Task: estimate the DFT (r2SCAN) result for a platinum dopant on a silicon site in silicon carbodiimide nitride (Aea2, orthorhombic).
Answer: QTAIM charge of the Pt atom with the defect in the +2 charge state 1.37 e, QTAIM charge of the Pt atom with the defect in the +1 charge state 1.29 e, QTAIM charge of the Pt atom with the defect in the 0 charge state 1.21 e, QTAIM charge of the Pt atom with the defect in the -1 charge state 1.02 e, QTAIM charge of the Pt atom with the defect in the -2 charge state 0.71 e and QTAIM charge of the Pt atom with the defect in the -3 charge state 0.44 e

Task: estimate the DFT (r2SCAN) result for a platinum dopant on a zirconium site in ordered Hf0.5Zr0.5O2 (P-1, triclinic) (an ordered alloy) (remark: this charge state isn't settled).
Answer: QTAIM charge of the Pt atom with the defect in the +2 charge state 1.92 e

Task: estimate the DFT (r2SCAN) result for a platinum dopant on a silicon site in zircon (ZrSiO4).
Answer: QTAIM charge of the Pt atom with the defect in the +1 charge state 1.68 e, QTAIM charge of the Pt atom with the defect in the 0 charge state 1.46 e, QTAIM charge of the Pt atom with the defect in the -1 charge state 1.20 e, QTAIM charge of the Pt atom with the defect in the -2 charge state 0.87 e, QTAIM charge of the Pt atom with the defect in the -3 charge state 0.46 e and QTAIM charge of the Pt atom with the defect in the -4 charge state 0.13 e

Q: What does DFT (r2SCAN) give for a platinum dopant on an yttrium site in rhombohedral yttrium oxide fluoride (R-3m, rhombohedral) (remark: this charge state isn't settled)?
A: The QTAIM charge of the Pt atom with the defect in the +1 charge state is 1.56 e.